First-principles data

(100) silicon with a 2×1 dimer reconstruction and every dimer atom singly H-terminated, etch step (*Si)2(*SiH)SiH + CF3(g) → (*Si)2(*SiH)Si• + CHF3(g) (CF3• taking H), in-plane cell area of 1.18 nm²
functional: transition-state theory on RPBE//r²SCAN+rVV10
remark: r2SCAN+rVV10 missed its lab check on barriers; semilocal DFT tends to lower or remove radicals' barriers
log10 of the rate of crossing the barrier in s⁻¹ (from the gas at 1 Torr, per free site, 25 °C): -0.6
log10 of the rate of crossing the barrier in s⁻¹ (from the gas at 1 Torr, per free site, 250 °C): 0.8
log10 of the rate of crossing the barrier in s⁻¹ (from the gas at 1 Torr, per free site, 600 °C): 1.8